First-principles data

Q: What does PBEsol give for TiCu$_2$Ga (Fm-3m, #225)?
A: The E$_{form}$ is -0.28 eV/atom.

Task: estimate the TPSS result for Bi$_2$Si$_2$O$_7$ (C2/m, #12).
Answer: E$_{form}$ -2.17 eV/atom